Compound; System; Theory; Remark; Resonant phonon-scattering frequency [THz]
zincblende silicon carbide; Co at the C position, q = +1, Co displaced from the lattice site on relaxation, similar to a vacancy–interstitial complex; r2SCAN + T-matrix; "not checked against measurements; the defect's scattering is probably a little low; a weak resonance can come from the cell's size"; 3.0